Calculated properties

According to DD-PBE0 on HSE06 geometries, a Si antisite on the N site (SiN) in beta-silicon nitride (No. 176) (charge +2, spin 1/2, on the N site with 3 Si at a mean 1.73 Å, about C1 symmetry, nucleus: N with 3 Si at 1.68 to 1.75 Å, 3.03 Å from the atom with the most spin) has an isotropic ¹⁴N hyperfine coupling a of 17.8 MHz, an axial ¹⁴N hyperfine coupling b (A∥ = a + 2b) of 5.15 MHz, a quadrupole coupling eQVzz/h of ¹⁴N of -1.70 MHz and a net spin on the atom (in its Voronoi cell) of 0.094 electrons.
At the PBEsol on HSE06 geometries level, interstitial Ni in wurtzite GaN (P63mc) (charge +2, spin 1, about C3v symmetry, nucleus: N with 4 Ga at 1.99 to 2.01 Å and 1 Ni at 2.32 Å, 2.32 Å from the atom with the most spin, mean of 3 alike) shows an isotropic ¹⁴N hyperfine coupling a of 9.03 MHz, an axial ¹⁴N hyperfine coupling b (A∥ = a + 2b) of 2.45 MHz, a quadrupole coupling eQVzz/h of ¹⁴N of -0.81 MHz and a net spin on the atom (in its Voronoi cell) of 0.088 electrons.
According to HSE06, an O vacancy defect (VO) in sinoite (disilicon dinitride oxide) (charge -1, spin 1/2, about C1 symmetry, nucleus: N with 3 Si at 1.71 to 1.84 Å, 1.84 Å from the atom with the most spin) has an isotropic ¹⁴N hyperfine coupling a of 29.4 MHz, an axial ¹⁴N hyperfine coupling b (A∥ = a + 2b) of 1.20 MHz, a quadrupole coupling eQVzz/h of ¹⁴N of -2.29 MHz, a field-gradient asymmetry η of 0.23, a net spin on the atom (in its Voronoi cell) of 0.040 electrons and a net s spin on the atom (in its PAW sphere) of 0.009 electrons.
According to DD-PBE0 on HSE06 geometries, a defect pair of O-site N and O-site N (NO–NO) in monoclinic InGaZnO4 (IGZO) (No. 10) (Ga and Zn ordered in rows, charge +3, spin 1/2, on the O site with 2 Ga and 2 Zn at a mean 1.99 Å and the O site with 1 Ga and 3 In at a mean 2.15 Å, about Cs symmetry, nucleus: N with 1 N at 1.18 Å and 1 Ga at 1.98 Å, part of the defect, 1.18 Å from the atom with the most spin) has an isotropic ¹⁴N hyperfine coupling a of 3.12 MHz, an axial ¹⁴N hyperfine coupling b (A∥ = a + 2b) of 16.8 MHz, a quadrupole coupling eQVzz/h of ¹⁴N of 4.03 MHz and a net spin on the atom (in its Voronoi cell) of 0.284 electrons.
According to DD-PBE0 on HSE06 geometries, a defect pair of a N vacancy defect and a H interstitial defect (Vac_N–H_i) in wurtzite aluminum nitride (charge +1, spin 1/2, about C1 symmetry, nucleus: N with 4 Al at 1.86 to 1.89 Å, 1.86 Å from the atom with the most spin, mean of 2 alike) (remark: this charge is never the stable one) has an isotropic ¹⁴N hyperfine coupling a of 16.9 MHz, an axial ¹⁴N hyperfine coupling b (A∥ = a + 2b) of 2.33 MHz and a net spin on the atom (in its Voronoi cell) of 0.050 electrons.
At the r2SCAN on HSE06 geometries level, a B vacancy defect (VB) in zinc-blende boron nitride (charge -1, spin 1, about Cs symmetry, nucleus: N with 3 B at 1.51 to 1.52 Å, with the most spin, mean of 2 alike) (remark: in a test radical the isotropic part was over 25% off the all-electron value) shows an isotropic ¹⁴N hyperfine coupling a of 33.8 MHz and an axial ¹⁴N hyperfine coupling b (A∥ = a + 2b) of 16.1 MHz.